DFT results

## LuVO4, (001) slab, roughly 8 angstroms thick, using the ordered phase's crystallographic axes, outermost oxygen atoms replaced by sulfur
DFT (r2SCAN) results
ionization potential (IP): 6.88 eV

## tetragonal Cs2MgBr4 in I4/mmm, (100) surface plane, 5.4 Å slab
DFT (r2SCAN) results
ionization potential (IP): 5.82 eV

## AcPtI, Br substituting for I in a sheet, 25% Br
DFT (PBEsol) results
remark: doubtful
ionization potential (IP): 4.71 eV

## cubic Sr2NF in Fd-3m, (001) surface plane, 7.9 Å slab
r²SCAN+D4 results
ionization potential (IP): 2.48 eV

## BaAuSbSe3 in P21/m, (010) surface, 8.1 Å film
r²SCAN+SOC results
ionization potential (IP): 5.05 eV

## NaRhSe2 in R-3m, (11-20) surface, 7.6 Å film
DFT (PBEsol) results
ionization potential (IP): 4.29 eV

## monoclinic K2VBr6 in C2/m, (001) surface plane, 11.8 Å slab
hybrid DFT (HSE06) results
ionization potential (IP): 6.90 eV

## tetragonal Sn2HgS3 in I4/mmm, (110) surface plane, 11.5 Å slab
vdW-DF-cx results
ionization potential (IP): 4.46 eV

## cubic Cs2RbFeF6 in Fm-3m, (110) surface plane, 13.0 Å slab
EV93 results
ionization potential (IP): 4.70 eV

## rhombohedral ordered In0.75Ga0.25P0.25Sb0.75 in R3m, (11-20) surface plane, 4.4 Å slab
DFT (PBEsol) results
ionization potential (IP): 4.95 eV

## CsYbI3 in Pnma, (001) surface, 4.2 Å film
DFT (PBEsol) results
ionization potential (IP): 3.35 eV

## SnSi3 in Pmmn, (100) surface, 10.1 Å film, hydrogen-capped
DFT (PBEsol) results
ionization potential (IP): 4.66 eV

## rhombohedral ordered Ga0.5Al0.5As0.5Sb0.5 in R3m, (11-20) surface plane, 6.3 Å slab
DFT-LDA results
ionization potential (IP): 5.13 eV

## tetragonal K2MgSnTe4 in I-42m, (100) surface plane, 4.3 Å slab
hybrid DFT (HSE06) results
ionization potential (IP): 6.01 eV

## tetragonal ordered CdS0.8Te0.2 in I-4m2, (100) surface plane, 8.5 Å slab
r²SCAN+rVV10 results
ionization potential (IP): 5.52 eV

## rhombohedral CdS in R3m, (11-20) surface plane, 4.1 Å slab
DFT (PBEsol) results
ionization potential (IP): 6.10 eV
observed: CdS (P63mc): ionisation energy 7.21 eV

## tetragonal Sr2SbBr in I41/amd, (101) surface plane, 17.5 Å slab
r²SCAN+D4+SOC results
ionization potential (IP): 2.95 eV

## tetragonal FrInO2 in I-42d, (110) surface plane, 11.2 Å slab
r²SCAN+rVV10 results
ionization potential (IP): 4.70 eV

## orthorhombic Rb2CuVS4 in Fddd, (010) surface plane, 6.6 Å slab
hybrid DFT (HSE06) results
ionization potential (IP): 4.83 eV

## hexagonal MnSe in P63mc, (10-10) surface plane, 7.2 Å slab
hybrid DFT (HSE06) results
remark: not the ground state
ionization potential (IP): 5.43 eV

## β-LiAlH4, (001) surface plane, 5.2 Å slab
hybrid DFT (HSE06) results
ionization potential (IP): 7.23 eV

## hexagonal CsSnSb in P63mc, (11-20) surface plane, 9.0 Å slab
DFT (r2SCAN) results
ionization potential (IP): 3.45 eV

## LaLuO3 in R-3, (10-11) surface, 9.6 Å film
r²SCAN+D3(BJ) results
ionization potential (IP): 4.02 eV

## ordered WS1.5Te0.5, Se-on-S substitution (Se_S) (site 2 of 3) in a sheet, 16.7% Se-doped
DFT (r2SCAN) results
remark: doubtful
ionization potential (IP): 5.97 eV